DFT results

tetragonal Ca$_5$Sn$_3$F in I4/mcm by r2SCAN meta-GGA => shortest Ca–F distance 2.35 Å, d$_{NN}$(Sn–Sn) 2.92 Å, shortest Ca–Sn distance 3.21 Å
orthorhombic ZrTi$_5$Ru$_6$ in Immm by r2SCAN meta-GGA => average Bader volume per Zr atom 12.1 Å3, average Bader volume per Ti atom 9.3 Å3, average Bader volume per Ru atom 20.1 Å3